* cubic Ti-Fe compound TiFe5(311) slab in F-43m, no. 216: r2SCAN surface formation energy 2.49 J/m^2
* La5Ge2C2 in Pbam, (110) surface: r2SCAN+rVV10 surface formation energy 1.07 J/m^2
* orthorhombic molybdenum platinum silicide (MoPt3Si4) in Pnma, no. 62, (001) surface: r2SCAN surface formation energy 1.76 J/m^2
* rhombohedral scandium chromium oxide (Sc3CrO6) in R-3, no. 148, (11-23) surface: r2SCAN+U (remark: may be polar) surface formation energy 1.61 J/m^2
* Pd8Ga2Te in C2/m, (51-1) surface: r2SCAN surface formation energy 1.14 J/m^2
* cubic cobalt aluminum silicide (Co2AlSi) in Fm-3m, no. 225, (211) surface: r2SCAN surface formation energy 2.39 J/m^2
* monoclinic potassium copper sulfide (K2Cu4S3) in C2/m, no. 12, (100) surface: r2SCAN surface formation energy 0.24 J/m^2
* orthorhombic Hf-V-Ir compound HfVIr(101) slab in Imma, no. 74: r2SCAN surface formation energy 2.86 J/m^2
* CaCuZnGe2 in I-4m2, (103) surface: r2SCAN surface formation energy 0.83 J/m^2
* trigonal Zn-Al compound Zn5Al7(01-13) slab in P-3m1, no. 164: r2SCAN surface formation energy 0.81 J/m^2
* orthorhombic niobium silicide (NbSi) in Cmcm, no. 63, (010) surface: r2SCAN+rVV10 surface formation energy 2.00 J/m^2
* Zr6Pd7Al16 in Fm-3m, (100) surface: r2SCAN+rVV10 surface formation energy 2.13 J/m^2
* orthorhombic palladium zinc silicide (Pd4ZnSi) in Pnma, no. 62, (100) surface: RPBE surface formation energy 1.16 J/m^2
* orthorhombic Al2Te2Se(141) slab in Imm2, no. 44: r2SCAN+rVV10 (remark: may be polar) surface formation energy 0.55 J/m^2
* CsCl-type FeRh(111) slab: r2SCAN surface formation energy 2.39 J/m^2
* rhombohedral Zr-Pt compound Zr3Pt4(14-50) slab in R-3, no. 148: r2SCAN surface formation energy 1.59 J/m^2